DFT results

Within r²SCAN+U, K2 O12 U3 W1 (space group P-1) is found to have a volume of 18.7 Å³ per atom.

Au2 Sn1 Zn4 (space group P42/mnm) was studied in r2SCAN, where its mean Bader basin volume (Au) equals 22.7 Å³, its mean Bader basin volume (Zn) equals 14.1 Å³ and its mean Bader basin volume (Sn) equals 23.6 Å³.